We ran rev-vdW-DF2 on SiF(CH3)3* on Mo(110) and found that its d(F_ads–Mo_surf), shortest is 2.35 Å, its d_C–Si of the adsorbed species is 1.86 Å and its d_Si–F of the adsorbed species is 1.67 Å.